Calculated properties

At the r²SCAN+rVV10 level, the reaction Ru(EtCp)2 → C14H17Ru* + H* (by C-H scission; Ru(EtCp)2 = bis(ethylcyclopentadienyl)ruthenium) at a full inhibitor layer of aniline (bound by aniline → C6H6N* + ½ H2; 1.9 per nm²) on clean Ru(0001) surface (1.57 nm² supercell) shows a Bader charge of the reacting Ru atom at the transition state of 0.06 e, a Bader charge of the reacting C atom at the transition state of -0.27 e and a Bader charge of the reacting H atom at the transition state of 0.01 e.